With r²SCAN+rVV10, we obtain for iPrOH adsorbed on Mo(110), with half a layer of O in threefold hollows (2×1) (coverage 0.89 per nm², intact) a shortest bond from adsorbate O to surface Mo of 2.35 Å, a largest change in C-O bond length on adsorption of 0.056 Å, a largest change in O-H bond length on adsorption of 0.013 Å and a largest change in C-C bond length on adsorption of -0.010 Å.